{"compound": "iridium (Ir)", "space_group": "Fm-3m, cubic", "system": "beryllium on an iridium site at a coherent twin boundary (CTB) on (111)", "method": "r2SCAN meta-GGA", "remark": "not checked against measurements", "segregation energy at the site closest to the fault plane (negative = bound) [eV]": -0.173}
{"compound": "silicon carbide (SiC)", "space_group": "F-43m, cubic", "system": "Al substituting for Si at an intrinsic stacking fault (ISF) on (111), defect charge of -1", "method": "HSE06 on r²SCAN geometries (VASP)", "remark": "not checked against measurements; uncertain by about 0.01 eV from the potential step across the fault", "dopant segregation energy at the site closest to the fault plane, taken from the side of the polar fault with the lower dopant energy, negative values meaning segregation is favored [eV]": 0.038, "minimum segregation energy over sites near the planar fault, for the side of the polar fault on which the defect has the lower energy, negative if bound to the fault [eV]": -0.035}
{"compound": "Rh", "space_group": "Fm-3m", "system": "Sn on Rh's site at the intrinsic stacking fault on (111)", "method": "RPBE on r²SCAN geometries", "remark": "not checked against measurements", "segregation energy at the site closest to the fault plane (negative = bound) [eV]": -0.096}
{"compound": "indium arsenide (InAs)", "space_group": "F-43m, cubic", "system": "Ca substituting for In at an intrinsic stacking fault (ISF) on (111), defect charge of -1", "method": "r²SCAN (VASP)", "remark": "not checked against measurements; uncertain by about 0.005 eV from the potential step across the fault", "dopant segregation energy at the site closest to the fault plane, taken from the side of the polar fault with the lower dopant energy, negative values meaning segregation is favored [eV]": -0.072}
{"compound": "Ag in place of one Co atom 0.1 Å below the Co/Si-terminated CoSi(100) surface", "method": "rev-vdW-DF2", "remark": "this method missed its lab check on pure metals", "energy of the impurity at this site relative to the same kind of site 4.3 Å deep (negative means more stable here) [eV]": -2.18}
{"compound": "tungsten (W)", "space_group": "Im-3m, cubic", "system": "calcium on a tungsten site at a coherent twin boundary (CTB) on (112)", "method": "r2SCAN meta-GGA", "remark": "not checked against measurements; the reference site may not be converged", "segregation energy at the site closest to the fault plane (negative = bound) [eV]": -0.176, "minimum segregation energy among sites near the fault, negative if attractive [eV]": -0.339}
{"compound": "nickel monoaluminide (NiAl)", "space_group": "Pm-3m, cubic", "system": "Cu substituting for Ni at the (112) antiphase boundary, R = 1/2[11-1]", "method": "PBEsol on r²SCAN geometries", "remark": "not checked against measurements", "segregation energy at the site closest to the fault plane (negative = bound) [eV]": -0.274}
{"compound": "aluminum nitride (AlN)", "space_group": "P6_3mc, hexagonal", "system": "N monovacancy at an I₂-type intrinsic stacking fault on the (0001) plane, defect charge of +1", "method": "HSE06 on r²SCAN geometries", "remark": "not checked against measurements", "dopant segregation energy at the site closest to the fault plane, taken from the side of the polar fault with the lower dopant energy, negative values meaning segregation is favored [eV]": 0.193, "minimum segregation energy over sites near the planar fault, for the side of the polar fault on which the defect has the lower energy, negative if bound to the fault [eV]": 0.037}
{"compound": "zinc telluride (ZnTe)", "space_group": "F-43m, cubic", "system": "indium on a zinc site at a coherent twin boundary (CTB) on (111), twinned by rotation, not reflection, net charge +1", "method": "HSE06 on r²SCAN geometries", "remark": "not checked against measurements", "dopant segregation energy at the site closest to the fault plane, taken from the side of the polar fault with the lower dopant energy, negative values meaning segregation is favored [eV]": -0.009}
{"compound": "ruthenium (Ru)", "space_group": "P6_3/mmc, hexagonal", "system": "(0001) intrinsic stacking fault of type I2 with an N interstitial", "method": "PBEsol on r²SCAN geometries", "remark": "not checked against measurements", "minimum segregation energy over the fault sites (E_seg < 0 when bound) [eV]": -1.744}
{"compound": "molybdenum (Mo)", "space_group": "Im-3m, cubic", "system": "V replacing Mo at the coherent twin interface with (112) twin plane", "method": "PBEsol on r²SCAN geometries", "remark": "not checked against measurements", "segregation energy at the site closest to the fault plane (negative = bound) [eV]": 0.147, "minimum segregation energy among sites near the fault, negative if attractive [eV]": 0.087}
{"compound": "ruthenium aluminide (RuAl)", "space_group": "Pm-3m, cubic", "system": "Ge substituting for Ru at the (110) antiphase boundary, 1/2[1-11] translation, with the structure then moved off ideal parallel to the fault plane", "method": "RPBE on r²SCAN geometries", "remark": "not checked against measurements; the reference site may not be converged", "segregation energy at the site closest to the fault plane (negative = bound) [eV]": -0.066}
{"compound": "germanium (Ge)", "space_group": "Fd-3m, cubic", "system": "interstitial Ar at the (111) extrinsic stacking fault, defect charge of 0", "method": "r²SCAN (VASP)", "remark": "not checked against measurements", "E_seg at the lowest-energy site in or beside the fault (negative means bound) [eV]": -1.454}
{"compound": "gallium nitride (GaN)", "space_group": "F-43m, cubic", "system": "Mn substituting for Ga at an intrinsic stacking fault (ISF) on (111), defect charge of -1", "method": "PBEsol on r²SCAN geometries", "remark": "not checked against measurements", "dopant segregation energy at the site closest to the fault plane, taken from the side of the polar fault with the lower dopant energy, negative values meaning segregation is favored [eV]": 0.155, "minimum segregation energy over sites near the planar fault, for the side of the polar fault on which the defect has the lower energy, negative if bound to the fault [eV]": 0.001}
{"compound": "scandium trialuminide (Al3Sc)", "space_group": "Pm-3m, cubic", "system": "Ru substituting for Sc at the (111) superlattice intrinsic stacking fault (SISF), R = 1/3[-1-12]", "method": "PBEsol on r²SCAN geometries", "remark": "not checked against measurements; the reference site may not be converged; a lower structure may be missing", "segregation energy at the site closest to the fault plane (negative = bound) [eV]": -0.494}
{"compound": "aluminum (Al)", "space_group": "Fm-3m, cubic", "system": "As substituting for Al at an intrinsic stacking fault (ISF) on (111)", "method": "r²SCAN (VASP)", "remark": "not checked against measurements", "segregation energy at the site closest to the fault plane (negative = bound) [eV]": -0.104}
{"compound": "single substitutional Ni impurity in the surface plane of Pd(111)", "method": "BEEF-vdW on rescaled rev-vdW-DF2 geometries", "remark": "the same calculation in rev-vdW-DF2 missed its lab check on pure metals; magnetic, but relaxed without spin; reference state: magnetic, but relaxed without spin", "energy of the impurity at this site relative to the same kind of site 4.5 Å deep (negative means more stable here) [eV]": 0.18}
{"compound": "titanium (Ti)", "space_group": "P6_3/mmc, hexagonal", "system": "Pt substituting for Ti at the I2 intrinsic stacking fault on (0001)", "method": "RPBE on r²SCAN geometries", "remark": "not checked against measurements", "segregation energy at the site closest to the fault plane (negative = bound) [eV]": -0.160, "minimum segregation energy among sites near the fault, negative if attractive [eV]": -0.201}
{"compound": "Au", "space_group": "Fm-3m", "system": "Ta on Au's site at the coherent twin boundary on (111)", "method": "PBEsol on r²SCAN geometries", "remark": "not checked against measurements", "segregation energy at the site closest to the fault plane (negative = bound) [eV]": 0.073, "minimum segregation energy among sites near the fault, negative if attractive [eV]": 0.022}
{"compound": "Ag", "space_group": "Fm-3m", "system": "Ir on Ag's site at the top of the slip by 1/6[11-2] on (111)", "method": "PBEsol on r²SCAN geometries", "remark": "not checked against measurements", "segregation energy at the site closest to the fault plane (negative = bound) [eV]": 0.088, "minimum segregation energy among sites near the fault, negative if attractive [eV]": 0.002}
{"compound": "indium phosphide (InP)", "space_group": "F-43m, cubic", "system": "silicon on a phosphorus site at a coherent twin boundary (CTB) on (111), twinned by rotation, not reflection, net charge -1", "method": "PBEsol on rescaled r²SCAN geometries (VASP)", "remark": "not checked against measurements; uncertain by about 0.005 eV from the potential step across the fault", "dopant segregation energy at the site closest to the fault plane, taken from the side of the polar fault with the lower dopant energy, negative values meaning segregation is favored [eV]": 0.023, "minimum segregation energy over sites near the planar fault, for the side of the polar fault on which the defect has the lower energy, negative if bound to the fault [eV]": 0.006}
{"compound": "copper (Cu)", "space_group": "Fm-3m, cubic", "system": "Rh substituting for Cu at the unstable stacking fault for 1/2[1-10] slip on (110)", "method": "r2SCAN meta-GGA", "remark": "not checked against measurements", "segregation energy at the site closest to the fault plane (negative = bound) [eV]": 0.193, "minimum segregation energy among sites near the fault, negative if attractive [eV]": 0.006}
{"compound": "gallium arsenide (GaAs)", "space_group": "F-43m, cubic", "system": "Ge substituting for Ga at an intrinsic stacking fault (ISF) on (111), defect charge of +1", "method": "r²SCAN (VASP)", "remark": "not checked against measurements; uncertain by about 0.005 eV from the potential step across the fault", "dopant segregation energy at the site closest to the fault plane, taken from the side of the polar fault with the lower dopant energy, negative values meaning segregation is favored [eV]": -0.006}
{"compound": "InSb", "space_group": "F-43m", "system": "Tl on In's site at the intrinsic stacking fault on (111), charge 0", "method": "HSE06 on r²SCAN geometries (VASP)", "remark": "not checked against measurements", "segregation energy at the site closest to the fault plane (negative = bound) [eV]": 0.000, "minimum segregation energy among sites near the fault, negative if attractive [eV]": -0.004}
{"compound": "O in place of one Ni atom 0.3 Å below the Ni/Si-terminated NiSi(111) surface", "system": "axes b < a < c, O relaxes off the site", "method": "r²SCAN+rVV10 on rescaled rev-vdW-DF2 geometries", "remark": "the same calculation in rev-vdW-DF2 missed its lab check on pure metals; reference state: a whole plane shifted sideways, so it may depend on the slab's size", "energy of the impurity at this site relative to the same kind of site 4.0 Å deep (negative means more stable here) [eV]": -1.89}
{"compound": "Ti in place of one Si atom 1.5 Å below the Si-terminated IrSi(011) surface", "system": "axes b < a < c", "method": "rev-vdW-DF2", "remark": "this method missed its lab check on pure metals; a whole plane shifted sideways, so it may depend on the slab's size; reference state: a whole plane shifted sideways, so it may depend on the slab's size", "energy of the impurity at this site relative to the same kind of site 4.5 Å deep (negative means more stable here) [eV]": 0.09}
{"compound": "N in place of one Ti atom 0.2 Å below the TiN(100) surface", "system": "N moves off-site on relaxation", "method": "rev-vdW-DF2", "remark": "this method missed its lab check on pure metals; metastable, as the impurity lies over 1 eV lower away from the site; reference state: run without spin, though it may be magnetic", "energy of the impurity at this site relative to the same kind of site 4.2 Å deep (negative means more stable here) [eV]": -0.83}
{"compound": "C", "space_group": "Fd-3m", "system": "As on C's site at the intrinsic stacking fault on (111), charge +1", "method": "r²SCAN (VASP)", "remark": "not checked against measurements", "segregation energy at the site closest to the fault plane (negative = bound) [eV]": -0.452}
{"compound": "osmium (Os)", "space_group": "P6_3/mmc, hexagonal", "system": "Zr substituting for Os at the I2 intrinsic stacking fault on (0001)", "method": "RPBE on r²SCAN geometries", "remark": "not checked against measurements", "segregation energy at the site closest to the fault plane (negative = bound) [eV]": -0.644}
{"compound": "BP", "space_group": "F-43m", "system": "As on P's site at the coherent twin boundary on (111), a rotation twin, charge 0", "method": "HSE06 on r²SCAN geometries (VASP)", "remark": "not checked against measurements", "segregation energy at the site closest to the fault plane (negative = bound) [eV]": -0.045}
{"compound": "GaP", "space_group": "F-43m", "system": "interstitial Cu at the intrinsic stacking fault on (111), charge +1", "method": "r²SCAN (VASP)", "remark": "not checked against measurements; uncertain by about 0.005 eV from the potential step across the fault", "minimum segregation energy over sites in the planar fault, for the side of the polar fault on which the defect has the lower energy, negative if bound to the fault [eV]": 0.026, "minimum segregation energy over sites near the planar fault, for the side of the polar fault on which the defect has the lower energy, negative if bound to the fault [eV]": -0.014}
{"compound": "gallium antimonide (GaSb)", "space_group": "F-43m, cubic", "system": "Sn substituting for Sb at an intrinsic stacking fault (ISF) on (111), defect charge of -1", "method": "r2SCAN meta-GGA", "remark": "not checked against measurements", "dopant segregation energy at the site closest to the fault plane, taken from the side of the polar fault with the lower dopant energy, negative values meaning segregation is favored [eV]": 0.033, "minimum segregation energy over sites near the planar fault, for the side of the polar fault on which the defect has the lower energy, negative if bound to the fault [eV]": 0.011}